## (111) surface of TiN with a full NH overlayer where the next nitrogen layer would lie, surface Ti atom (bonded to 3 N, and to 3 O of the adsorbate; 1.0 Å above the adsorbate-free surface's top heavy atom) beside intact adsorbed O3, adsorbate coverage of 1.08 per nm²
RPBE ΔSCF on r2SCAN+rVV10 geometries results
remark: its lab check passed, but had no case like this; an idealized termination; at best metastable, as a reacted form is lower; a bond of the surface opens
Ti 2p3/2 core-level shift with respect to the substrate line: 0.92 eV

## clean (101) face of TiO2 in the anatase structure, surface Ti atom (bonded to 5 O, and to Cl of the adsorbate; 0.8 Å below the adsorbate-free surface's top heavy atom; one of 2 alike) beside intact adsorbed SiHCl3, adsorbate coverage of 0.86 per nm²
PBEsol ΔSCF on r2SCAN+rVV10 geometries results
remark: its lab check passed, but had no case like this; at best metastable, as a reacted form is lower; less sure for a transition metal in a compound
Ti 2p3/2 core-level shift with respect to the substrate line: -0.11 eV

## bare Si0.5Ge0.5(100), with buckled dimers (p(2×2)), Ti atom (in Cl3Ti; bonded to 3 Cl, and to 2 Ge and 2 Si of the surface) of reacted TiCl4 (split into Cl3Ti (on Ge and Si) and Cl (on Si)), coverage 0.82 per nm²
HSE06 ΔSCF on r2SCAN+rVV10 geometries results
remark: not checked against measurements; one random arrangement of the alloy; other products may be lower; less sure, as electrons probably drifted into a level that the hole pulls down; less sure for a transition metal in a compound
Ti 2p3/2 XPS peak shift in binding energy, referenced to Ti with 4 bonded Cl neighbours in TiCl4 vapour: -4.44 eV

## bare Rh(111), Ti atom (bonded to 4 Br, and to 4 Rh of the surface) of intact adsorbed TiBr4, coverage 1.01 per nm²
PBEsol ΔSCF on r2SCAN+rVV10 geometries results
remark: not checked against measurements; partly dissociated, with a bond stretched by over 18%; less sure for a transition metal in a compound
shift in Ti 2p3/2 core ionisation energy (binding energy plus adsorbate-free surface work function) relative to titanium attached to 4 Br in TiBr4 gas: -3.86 eV

## pristine C54 TiSi2(001), surface Ti atom (bonded to 8 Si, and to I of the adsorbate; level with the adsorbate-free surface's top heavy atom; one of 2 alike) beside intact adsorbed TiI4, adsorbate coverage of 0.64 per nm²
RPBE ΔSCF on r2SCAN+rVV10 geometries results
remark: its lab check passed, but had no case like this; the thin slab distorts; the surface is metastable, as it has a lower form; partly dissociated, with a bond stretched by over 18%
Ti 2p3/2 core-level shift with respect to the substrate line: 0.58 eV